## TaTiCo3Cu in R3m, +2.4% uniaxial strain along [0001], other dimensions held
DFT (r2SCAN) results
mean distance to the nearest neighbour: 2.498 Å
shortest distance from Co to its first shell of neighbours: 2.369 Å
longest distance from Co to its first shell of neighbours: 2.385 Å

## TaVCo2 in P21/m, no. 11, in the unit cell of TaNbCo2
DFT (r2SCAN) results
mean distance to the nearest neighbour: 2.480 Å
mean distance from the V site to its 7 nearest neighbours: 2.507 Å

## ScMnCl5 in C2/c, spins up-down-up-down
DFT (PBEsol) results
mean distance to the nearest neighbour: 2.364 Å

## Rb2ReCl6 in Fm-3m, on the lattice of K2ReCl6
DFT (r2SCAN) results
mean distance to the nearest neighbour: 2.612 Å
mean distance from the Rb site to its 12 nearest neighbours: 3.483 Å

## SrHOF in P63mc, +3% shear strain between [1-100] and [11-20]
hybrid DFT (HSE06) results
mean distance to the nearest neighbour: 1.717 Å
shortest distance from Sr to its first shell of neighbours: 2.464 Å
longest distance from Sr to its first shell of neighbours: 3.173 Å

## scheelite-type LuVO4, +1.6% biaxial (001) strain at constant perpendicular cell length
hybrid DFT (HSE06) results
mean distance to the nearest neighbour: 1.828 Å
shortest distance from Lu to its first shell of neighbours: 2.365 Å
longest distance from Lu to its first shell of neighbours: 2.372 Å

## C6H6N2O4S in Cc, +2.25% shear strain between [001] and [010]
HSE06+D3 results
mean distance to the nearest neighbour: 1.180 Å
shortest distance from O to its first shell of neighbours: 1.222 Å
longest distance from O to its first shell of neighbours: 1.425 Å

## MnFe2Ni in P4/mmm, +1.6% biaxial strain in the (001) plane, other dimensions held
DFT (PBEsol) results
remark: doubtful
mean distance to the nearest neighbour: 2.473 Å
shortest distance from Fe to its first shell of neighbours: 2.470 Å
longest distance from Fe to its first shell of neighbours: 2.499 Å

## Na2NiSnO4 in P2/m, no. 10, spin spiral, turn angle 120°
DFT (PBEsol) results
mean distance to the nearest neighbour: 2.155 Å

## Cr7S8 in C2/m, no. 12, in the unit cell of Cr7Se8
DFT (PBEsol) results
mean distance to the nearest neighbour: 2.472 Å
mean distance from the S site to its first shell of neighbours: 2.531 Å

## rock-salt TaC in Fm-3m, +1.6% biaxial strain in the (001) plane, other dimensions held
DFT (r2SCAN) results
mean distance to the nearest neighbour: 2.234 Å
shortest distance from C to its first shell of neighbours: 2.234 Å
longest distance from C to its first shell of neighbours: 2.270 Å

## CaCePd2As2 in Pmma, no. 51, -2.4% axial strain along [001] at fixed cross-section
DFT (PBEsol) results
mean distance to the nearest neighbour: 2.640 Å
shortest distance from Pd to its first shell of neighbours: 2.430 Å
longest distance from Pd to its first shell of neighbours: 2.465 Å

## MoSi2-type Ti2Pd, shear strain of +0.75% between the [100] and [001] directions
DFT (r2SCAN) results
mean distance to the nearest neighbour: 2.726 Å
shortest distance from Pd to its first shell of neighbours: 2.726 Å
longest distance from Pd to its first shell of neighbours: 2.743 Å

## ordered Sn0.125Ge0.125Si0.75 in I-4, no. 82, +2.4% biaxial (100) strain at constant perpendicular cell length
hybrid DFT (HSE06) results
mean distance to the nearest neighbour: 2.426 Å
shortest distance from Sn to its first shell of neighbours: 2.596 Å
longest distance from Sn to its first shell of neighbours: 2.597 Å

## tetragonal SiS2 in I-42d, no. 122, shear strain of +3.6% between the [110] and [001] directions
hybrid DFT (HSE06) results
mean distance to the nearest neighbour: 2.133 Å
shortest distance from S to its first shell of neighbours: 2.130 Å
longest distance from S to its first shell of neighbours: 2.141 Å

## LuCr2AlO6 in R3, no. 146, in the unit cell of ScCr2AlO6
hybrid DFT (HSE06) results
mean distance to the nearest neighbour: 1.928 Å
mean distance from the Lu site to its 6 nearest neighbours: 2.201 Å

## In4AuSb5 in R-3m, on the lattice of In4GaSb5
DFT (r2SCAN) results
mean distance to the nearest neighbour: 2.952 Å
mean distance from the Au site to its 6 nearest neighbours: 2.823 Å

## Pd2CuSn in P4/mmm, no. 123, in the unit cell of Pd2AgSn
DFT (r2SCAN) results
mean distance to the nearest neighbour: 2.785 Å
mean distance from the Cu site to its 12 nearest neighbours: 2.845 Å

## VMo8 in I4/mmm, no. 139, +2.4% biaxial (001) strain at constant perpendicular cell length
DFT (r2SCAN) results
mean distance to the nearest neighbour: 2.746 Å
shortest distance from V to its first shell of neighbours: 2.745 Å
longest distance from V to its first shell of neighbours: 2.745 Å

## Ba2InTe4 in P21/m, no. 11, +3% biaxial (001) strain at constant perpendicular cell length
DFT (r2SCAN) results
mean distance to the nearest neighbour: 3.024 Å
shortest distance from Ba to its first shell of neighbours: 3.565 Å
longest distance from Ba to its first shell of neighbours: 4.345 Å

## thortveitite-type Mg2As2O7 in C2/m, +2% uniaxial strain along [010], other dimensions held
DFT (r2SCAN) results
mean distance to the nearest neighbour: 1.760 Å
shortest distance from O to its first shell of neighbours: 1.685 Å
longest distance from O to its first shell of neighbours: 1.717 Å

## CrMoPAs3 in Cm, no. 8, in the unit cell of WMoPAs3
DFT (r2SCAN) results
mean distance to the nearest neighbour: 2.490 Å
mean distance from the Cr site to its 8 nearest neighbours: 2.586 Å

## CuSn2Sb3 in Cm, no. 8, +1% biaxial (001) strain at constant perpendicular cell length
DFT (r2SCAN) results
mean distance to the nearest neighbour: 2.687 Å
shortest distance from Cu to its first shell of neighbours: 2.555 Å
longest distance from Cu to its first shell of neighbours: 2.582 Å

## SrZrSb2 in R-3m, no. 166, in the unit cell of SrTiSb2
DFT (r2SCAN) results
mean distance to the nearest neighbour: 2.991 Å
mean distance from the Zr site to its 6 nearest neighbours: 2.917 Å

## LuSF in R-3m, no. 166, shear strain of +2.25% between the [0001] and [11-20] directions
DFT (r2SCAN) results
mean distance to the nearest neighbour: 2.479 Å
shortest distance from S to its first shell of neighbours: 2.672 Å
longest distance from S to its first shell of neighbours: 2.702 Å

## GeSeTe, two-dimensional structure, in the unit cell of PtSeTe
r2SCAN+rVV10 results
mean distance to the nearest neighbour: 2.730 Å
height between the outermost atoms: 8.947 Å
mean distance from the Ge site to its 6 nearest neighbours: 2.778 Å

## La3CuSnSe7 in P63, no. 173, +2% biaxial (0001) strain at constant perpendicular cell length
DFT (r2SCAN) results
mean distance to the nearest neighbour: 2.603 Å
shortest distance from Cu to its first shell of neighbours: 2.387 Å
longest distance from Cu to its first shell of neighbours: 2.387 Å

## MoReS4, two-dimensional structure, biaxial strain ε∥ = +4.5%
DFT (r2SCAN) results
mean distance to the nearest neighbour: 2.406 Å
height between the outermost atoms: 2.996 Å
shortest distance from S to its first shell of neighbours: 2.398 Å
longest distance from S to its first shell of neighbours: 2.473 Å

## V2Fe in I4/mmm, on the lattice of V2Ru
DFT (r2SCAN) results
remark: doubtful
mean distance to the nearest neighbour: 2.563 Å
mean distance from the Fe site to its 8 nearest neighbours: 2.563 Å

## CsKIn2F6 in R3, +2.4% biaxial strain in the (10-10) plane, other dimensions held
DFT (r2SCAN) results
mean distance to the nearest neighbour: 2.307 Å
shortest distance from F to its first shell of neighbours: 2.095 Å
longest distance from F to its first shell of neighbours: 2.115 Å

## TiHf2VO8 in C222, no. 21, in the unit cell of TiHf2NbO8
DFT (r2SCAN) results
mean distance to the nearest neighbour: 1.996 Å
mean distance from the V site to its 6 nearest neighbours: 1.990 Å

## PdAu3Sn6 in P3m1, -2.4% biaxial strain in the (0001) plane, other dimensions held
DFT (r2SCAN) results
mean distance to the nearest neighbour: 2.763 Å
shortest distance from Pd to its first shell of neighbours: 2.698 Å
longest distance from Pd to its first shell of neighbours: 2.864 Å